SiO₂ on biaxially strained Si₀.₅Ge₀.₅(001) (in-plane lattice constant of Si), Si dangling bond (backed by two Si and one Ge, a centre of the Pb family) near the interface, distance from interface 1 into the Si₀.₅Ge₀.₅: 0.9 Å / HSE06 (remark: one site in one model; one charge is only metastable; this method failed its lab check on Si and SiC) / thermodynamic charge-state transition energy (+1/0) from the valence band top of Si₀.₅Ge₀.₅: -0.37 eV
a Ge vacancy near the interface of pseudomorphic Si0.5Ge0.5 on Si(001), 3.5 Å into the Si0.5Ge0.5 from interface 1, at a site bonded to 2 Ge + 2 Si / HISS (remark: one site in one model; a nearby site is lower; a lower state of another sort isn't counted; the same calculation in HSE06 missed its lab check) / thermodynamic charge-state transition energy (0/-1) from the valence band top of Si₀.₅Ge₀.₅: 0.48 eV